First-principles data

amorphous InGaZnO4 (cooled at 3 K/ps), Zn atom (bonded to 4 O at 1.94 to 2.12 Å), defect-free, quenched sample 1 by LAK on r2SCAN geometries (remark: such values missed their lab check; a learned potential made the glass) → ⁶⁷Zn quadrupolar coupling constant C_Q 16.1 MHz